DFT (LDA) run on polar orthorhombic (Pca21) HfO2 with Sc on 6.25% of the cation sites and compensating vacancies on 1.56% of the O sites, (111) film at 0% biaxial strain, one quasi-random Hf30Sc2O63 cell, uniform polarization reversal through the tetragonal structure (remark: the same calculation in r2SCAN+rVV10 missed its lab check; real films switch at far lower fields) finished: intrinsic coercive field from the path's steepest slope (forward) = 15.4 MV/cm, intrinsic coercive field from the path's steepest slope (backward) = 14.7 MV/cm
DFT-r2SCAN run on polar orthorhombic (Pca21) HfO2 with Y on 6.25% of the cation sites and compensating vacancies on 1.56% of the O sites, (001) film at -2% biaxial strain, one quasi-random Hf30Y2O63 cell, uniform polarization reversal with the polar and spacer layers swapping roles (remark: the same calculation in r2SCAN+rVV10 missed its lab check; real films switch at far lower fields) finished: intrinsic coercive field from the path's steepest slope (forward) = 15.0 MV/cm, intrinsic coercive field from the path's steepest slope (backward) = 11.3 MV/cm